## gas-phase dissociative electron attachment e⁻ + WO2(OtBu)2 → WO2(OtBu)⁻ + OtBu
ωB97M-V//ωB97X-D3(BJ) results
remark: not checked against measurements
thermochemical onset at 0 K: 2.70 eV

## gas-phase dissociative ionization e⁻ + ZnCpCl → ZnCl⁺ + Cp + 2 e⁻
CCSD(T)//ωB97X-D3(BJ) results
remark: not checked against measurements
thermochemical onset at 0 K: 12.11 eV

## gas-phase dissociative ionization e⁻ + LaCp2(SiH3) → LaCp(SiH3)⁺ (rearranged) + Cp + 2 e⁻
PBE0-D3(BJ)//ωB97X-D3(BJ) results
remark: not checked against measurements
thermochemical onset at 0 K: 9.22 eV

## the gas-phase ion-pair formation e⁻ + Zr(NH2)(NMe2) → Zr(NH2)⁻ + NMe2⁺ (rearranged) + e⁻
CCSD(T)//ωB97X-D3(BJ) results
remark: not checked against measurements; a ground state's spin is unsure
thermochemical onset at 0 K: 9.08 eV